Simulation summary

Formula & Case & Theory & Result \\
\hline
gas-phase insertion pathway from BCl$_3$ + SiCl$_2$ to BCl$_2$SiCl$_3$ & - & ωB97X-D3(BJ) & B-Cl distance (reacting bond in the first reactant) 1.74 Å; B-Cl Mayer bond order (reacting bond in the first reactant) 1.33; Hirshfeld charge on the B in the first reactant 0.16 e \\
the reactant complex of the gas-phase ligand exchange RhCl(CO)2 + BH3 → RhH(CO)2 + BH2Cl & singlet & ωB97X-D3(BJ) & B-Cl distance (bond that the reaction forms) 4.08 Å; B-Cl Mayer bond order (bond that the reaction forms) 0.07 \\
gaseous BCl(OiPr)⁻ & singlet, in loosely held pieces, anion of: chloro(isopropoxo)boron & ωB97X-D3(BJ) & B-Cl distance 6.101 Å; B-O distance 1.264 Å \\
gas-phase insertion pathway from BCl$_3$ + SiF$_2$ to BCl$_2$SiClF$_2$ & - & ωB97X-D3(BJ) & B-Cl distance (broken bond, in the product) 3.30 Å; B-Cl Mayer bond order (broken bond, in the product) 0.04; B-Si distance (new bond in the product) 2.00 Å; B-Si Mayer bond order (new bond in the product) 0.91; Si-Cl distance (new bond in the product) 2.03 Å; Si-Cl Mayer bond order (new bond in the product) 1.21 \\